Calculated properties

amorphous SiO2 with 4.1 OH/nm², reaction [C2F3O2]* + HfCl4 → Cl* + [C2F3O2]HfCl3 at a full inhibitor layer of CF3COOH (bound by CF3COOH + OH* → C2O2F3* + H2O; 3.4 per nm²), slab cell with a surface area of 1.45 nm² by r2SCAN+rVV10 (remark: an unconfirmed saddle; one patch of a glass that a learned potential made; the slab has a lower form) => q_Bader of the reacting Si atom at the transition state 3.25 e, q_Bader of the reacting O atom at the transition state -1.34 e, q_Bader of the reacting Hf atom at the transition state 2.48 e, q_Bader of the reacting Cl atom at the transition state -0.71 e
Lu5Si3C (P63/mcm), r2SCAN structure by r2SCAN + Boltzmann transport with a constant mean free path (remark: this method missed its lab check; so anisotropic that a polycrystal's value can lie far from the mean) => apparent carrier conc. n_Hall at 295 K (from magnitude of avg. RH) 1.02 ×10²² cm⁻³, Hall mobility per nanometre of carrier mean free path (T = 295 K) 2.31 cm² V⁻¹ s⁻¹
amorphous indium gallium zinc oxide with an atomic ratio of In:Ga:Zn = 1:1:4, In atom (neighbours O at 2.10, 2.11, 2.12, 2.12 and 2.18 Å; nearest metal Zn at 2.98 Å; 4.72 Å from the defect) at an O vacancy (charge +1; the missing O was bonded to 4 Zn; nearest metals Zn at 1.8 Å, Zn at 1.9 Å, Zn at 2.0 Å, Zn at 3.0 Å and Zn at 3.3 Å) by HSE06 on r2SCAN geometries (remark: not checked against measurements; a learned potential made the glass; it may ionize in a larger cell; this method's Ga and In couplings were 30 to 70% too small in two measured radicals; the isotropic part lacks core polarization; this form is never the stable one in HSE06) => ¹¹⁵In isotropic hyperfine coupling constant 170 MHz, ¹¹⁵In hyperfine coupling tensor principal component (smallest in magnitude) 168 MHz, second-strongest principal hyperfine coupling to the indium-115 nucleus 169 MHz, principal ¹¹⁵In hyperfine coupling constant of greatest magnitude 172 MHz
Ir(111), with a quarter layer of O in fcc hollows (2×2), I atom (bonded to 3 Ir of the surface) of reacted SiH2I2 (split into HISi (on Ir and O), OH (with O from the slab, with no bond to the surface) and I (on Ir)), coverage 0.98 per nm² by r2SCAN on r2SCAN+rVV10 geometries (remark: other products may be lower) => Bader atomic charge q(I) in the electronic ground state 0.05 e, QTAIM charge of I in the presence of the core hole, including the hole's charge 0.19 e, change in adsorbate Bader electron population from the ground state to the core-hole state (overestimates electron transfer) 0.89
a-HfO2 surface, F surface density 6.7 nm⁻², ligand transfer F* + HCOOH → HCOO* + HF, which hands HCOO to a top Hf atom (originally bonded to 5 F and 1 O), A = 1.19 nm² per surface cell by r2SCAN+rVV10 (remark: one patch of a glass that a learned potential made; the surface is metastable, as it has a lower form) => q_Bader(F, reacting atom) at the TS -0.77 e, q_Bader(H, reacting atom) at the TS 0.70 e
amorphous hydrogenated carbon (a-C:H) containing 36 at.% hydrogen (C96H54 model), one HCl molecule, static, min.-energy site, 1 cell, d(center–nearest atom) = 2.66 Å in pristine glass, min. contact d(H···C) = 1.99 Å by r2SCAN+rVV10 (remark: the glass is a bond-switching model; for the intact gas, which may also react with the glass) => highest harmonic frequency of the guest (host atoms fixed) 2300 cm-1, 2nd highest harmonic eigenfrequency of the guest with the glass immobilised 590 cm-1, 3rd highest harmonic eigenfrequency of the guest with the glass immobilised 440 cm-1, 4th highest harmonic vibrational wavenumber of the guest in the rigid glass 130 cm-1, 5th highest harmonic vibrational wavenumber of the guest in the rigid glass 90 cm-1, 6th highest harmonic vibrational wavenumber of the guest in the rigid glass 40 cm-1
rutile TiO2 with 2 Sc for Ti and 2 interstitial Li in 8 formula units, lowest arrangement found, stress-free, space group C2 by HSE06 on r2SCAN+rVV10 geometries (remark: not checked against measurements) => calculated band gap 4.1 eV
nitrogen substituting for oxygen in amorphous indium gallium oxide with In:Ga = 3:1, average over 3 sites with 1 In and 2 Ga in the first shell of the replaced oxygen by HSE06 (remark: a learned potential made the glass; not checked against measurements, and a related check on crystals missed; a single hole may be bound too weakly) => donor ionization energy (+/0) 0.08 eV, Ec − ε(0/−) 0.66 eV, ε(+/0) − Ev 2.19 eV, acceptor ionization energy (0/−) 1.61 eV